First-principles data

Q: What does r²SCAN give for an O atom (bonded to 2 In, 1 Ga and 1 Zn; 3.85 Å from the defect) at interstitial H (charge -1; as H on metal; nearest metals Zn at 1.7 Å, Ga at 2.0 Å, In at 2.2 Å, In at 2.3 Å and Zn at 2.9 Å) in amorphous phase of In-Ga-Zn-O with 2:3:1 cation stoichiometry (remark: not checked against measurements; a learned potential made the glass; usually not the lowest form at this charge; without the cell's charged background, about 0.2 eV higher per unit of positive charge; with the core hole its sign may differ)?
A: The O 1s binding energy shift in the initial-state approximation, relative to the O mean in the pristine film is 0.22 eV and the initial-state O 1s core-level binding energy shift relative to the same atom in the defect-free structure is 0.04 eV.

Task: estimate the r²SCAN result for an O atom (bonded to 1 In and 3 Zn; 3.50 Å from the defect) at an O vacancy holding two H (charge 0; as two H on metals; the missing O was bonded to 2 In and 2 Zn; nearest metals Zn at 1.8 Å, In at 2.2 Å, In at 2.4 Å, Zn at 2.6 Å and Ga at 3.3 Å) in amorphous phase of In-Ga-Zn-O with 1:1:2 cation stoichiometry (remark: not checked against measurements; a learned potential made the glass; with the core hole its sign may differ).
Answer: O 1s binding energy shift in the initial-state approximation, relative to the O mean in the pristine film 0.60 eV and initial-state O 1s core-level binding energy shift relative to the same atom in the defect-free structure 0.07 eV